rhombohedral Ag2I3 (R-3c, #167) by PET-OMAD-S (machine-learned potential) => cell volume per atom 30.2 Å^3/atom
hexagonal tungsten silicide by HSE06 hybrid DFT => computed energy gap 0.50 eV; vs measured: WSi2 (hexagonal, P6222): band gap = 0.4 eV (film, from temperature dependence of resistivity, resistivity versus temperature)
monoclinic Nb2TaAsO10 (Pm, #6), under uniaxial strain of -3% in the [010] direction by DFT (PBEsol) => computed minimum direct energy gap 0.719 eV
BaCaW2O8 (I-4), on the lattice of BaSrW2O8 by DFT (PBEsol) (remark: doubtful) => directional harmonic mean hole mass ⟨1/mh*⟩⁻¹ 2.598 m0
Hf4Ti3N7 (C2/m), +1% uniaxial strain along [010] by DFT (PBEsol) => cell volume per atom 10.6 Å^3/atom
trigonal VNa2F6 (P-31m, #162) by DFT (PBE) => mass per unit volume 2.922 g/cm3, mean distance to the closest neighbouring atom 1.977 angstrom, cell length a 5.442 angstrom, c lattice constant 4.674 angstrom, shortest V nearest-neighbor distance 1.874 angstrom
tetragonal PbSiC2 (P-4m2, #115) by DFT (PBEsol) => cell volume per atom 13.7 Å^3/atom
zinc-blende mercury(II) selenide (F-43m, #216), +1.5% biaxial strain parallel to (001) by PET-OMAD-S (machine-learned potential) => frequency of the lowest Γ-point optical mode (negative values denote imaginary frequencies) 119.0 cm^-1
ZnSiPBi (R3m) by DFT (PBE) => cell length a 4.068 angstrom, c lattice constant 21.06 angstrom, mass per unit volume 5.503 g/cm3, mean distance to the closest neighbouring atom 2.456 angstrom
orthorhombic titanium orthosilicate (TiSiO4) (Cmmm, #65) by DFT-LDA (remark: doubtful) => average high-frequency dielectric constant 5.724
cubic lanthanum titanium trioxide (Pm-3m, #221), -2.4% biaxial strain parallel to (001) by r2SCAN meta-GGA (remark: doubtful) => strain energy 16.44 meV atom⁻¹
monoclinic Ti5TlS8 (C2/m, #12), -2.4% biaxial strain parallel to (001) by optB88-vdW => computed energy gap 0.00 eV
monoclinic MoWO6 (P2_1/m, #11), -0.75% biaxial strain parallel to (001) by rev-vdW-DF2 => cell length a 3.811 angstrom, cell length b 3.710 angstrom, c lattice constant 14.38 angstrom, mass per unit volume 6.136 g/cm3, mean distance to the closest neighbouring atom 1.786 angstrom, minimum first-shell distance around O 1.683 angstrom
orthorhombic Ga3InAs4 (Amm2, #38), +4.5% biaxial strain parallel to (001), zero out-of-plane strain by DFT (PBEsol) (remark: without LO-TO splitting) => ω_max(Γ) 224 cm^-1
Sr2HfNbO6 (P4/mmm) by r2SCAN meta-GGA => density of electronic states g(E) within roughly 0.2 eV on either side of the Fermi level 0.236 states/eV per atom
orthorhombic PdTiSi4 (F222, #22), under 20 GPa by DFT (PBEsol) => density of electronic states g(E) within roughly 0.2 eV on either side of the Fermi level 0.539 states/eV per atom